WC gives the (0 0 1) facet of MgScY (P4/nmm) (13.8 Å film) (remark: doubtful: it includes the strain energy of another functional's geometry) a surface energy of 1.4 J/m2.